First-principles data

an independent-particle absorption spectrum (r2SCAN, shifted to HSE06's gap) run on tetragonal BaIn₂Se₄ (P4/nbm, no. 125), gap: HSE06, wavelength: 589, thickness: 500 finished: theoretical absorption onset offset E_onset − Eg = 0.39 eV, variation of the optical absorption onset with polarisation = 0.16 eV, absorption coefficient at 589 nm = 0.00 per μm, photovoltaic efficiency limit for an absorber thickness of 500 nm = 5.1 %, RI at 589 nm = 2.56, birefringence value (Δn) at λ = 589 nm = 0.211
an independent-particle absorption spectrum (r2SCAN, shifted to HSE06's gap) run on tetragonal Ti₂SiO₅ (I4₁/amd, no. 141), gap: HSE06, wavelength: 589, thickness: 500 finished: theoretical absorption onset offset E_onset − Eg = 0.00 eV, variation of the optical absorption onset with polarisation = 0.00 eV, absorption coefficient at 589 nm = 0.00 per μm, photovoltaic efficiency limit for an absorber thickness of 500 nm = 15.0 %, RI at 589 nm = 2.57, birefringence value (Δn) at λ = 589 nm = 0.415